DFT results

PBE+D3(BJ) run on Mo2 S1 Se2 Te1 (P3m1), -2.25% uniaxial strain along [0001] finished: energy relative to the unstrained cell = 2.703 meV/atom, uniaxial stress, positive in tension = -1.816 GPa
PET-OMAD-S (machine-learned potential) run on defect chalcopyrite ZnIn2Se4, -2% biaxial strain in the (001) plane finished: energy relative to the unstrained cell = 3.348 meV/atom, mean in-plane stress, positive in tension = -1.050 GPa
PET-OMAD-S+D3(BJ) (machine-learned potential) run on Re3S4Cl (P-1), -1.5% biaxial strain in the (001) plane finished: energy relative to the unstrained cell = 4.055 meV/atom, mean in-plane stress, positive in tension = -2.474 GPa
PET-OMat-S (machine-learned potential) run on Cd3 Pd3 Sb2 (Pm), +3% biaxial strain in the (010) plane, other dimensions held finished: energy relative to the unstrained cell = 16.62 meV/atom, mean in-plane stress, positive in tension = 3.939 GPa
GGA-PBEsol run on K1 La1 O6 Sn2 (P4/mmm), +0.8% biaxial strain in the (100) plane finished: energy relative to the unstrained cell = 1.574 meV/atom, mean in-plane stress, positive in tension = 2.606 GPa
PET-OMAD-S+D3(BJ) (machine-learned potential) run on 3C-AlN, +1.6% biaxial strain in the (001) plane finished: energy relative to the unstrained cell = 4.347 meV/atom, mean in-plane stress, positive in tension = 4.103 GPa
GGA-PBEsol run on Hg2SSe (P3m1), +2% uniaxial strain along [0001], other dimensions held finished: energy relative to the unstrained cell = 2.855 meV/atom, uniaxial stress, positive in tension = 1.727 GPa
GGA-PBE run on K1 Nb1 O2 S1 (P4mm), +3% biaxial strain in the (001) plane finished: energy relative to the unstrained cell = 18.51 meV/atom, mean in-plane stress, positive in tension = 5.231 GPa
DFT-LDA run on Co2 Mo1 (Fd-3m), -0.75% uniaxial strain along [001] (remark: doubtful) finished: energy relative to the unstrained cell = 0.643 meV/atom, uniaxial stress, positive in tension = -2.498 GPa
PET-OMat-S (machine-learned potential) run on C3 Ge3 Si4 Sn2 (Cm), +1.2% biaxial strain in the (010) plane finished: energy relative to the unstrained cell = 2.678 meV/atom, mean in-plane stress, positive in tension = 1.938 GPa
GFN1-xTB (tight binding) run on rock-salt GaN (Fm-3m), +1.6% uniaxial strain along [111], other dimensions held finished: energy relative to the unstrained cell = 1.769 meV/atom, uniaxial stress, positive in tension = 3.183 GPa
revPBE+D3 run on ordered Sn0.5Ge0.5O2 (I4_1md), +3% biaxial strain in the (001) plane finished: energy relative to the unstrained cell = 14.96 meV/atom, mean in-plane stress, positive in tension = 6.522 GPa
PET-OMat-S (machine-learned potential) run on Co3 Fe2 Pt1 (Cmmm), -1.6% biaxial strain in the (100) plane finished: energy relative to the unstrained cell = 7.760 meV/atom, mean in-plane stress, positive in tension = -6.605 GPa
MACE-MPA-0 (machine-learned potential) run on Cd1 O3 Sn1 (C2/m), +2.4% biaxial strain in the (100) plane, other dimensions held finished: energy relative to the unstrained cell = 7.936 meV/atom, mean in-plane stress, positive in tension = 3.415 GPa
GGA-PBEsol run on C1 Cr1 N1 Ti1 (Cm), +3.6% biaxial strain in the (001) plane, other dimensions held (remark: doubtful) finished: energy relative to the unstrained cell = 46.00 meV/atom
GGA-PBE run on SrC2-I, +3% uniaxial strain along [110] finished: energy relative to the unstrained cell = 3.181 meV/atom, uniaxial stress, positive in tension = 2.153 GPa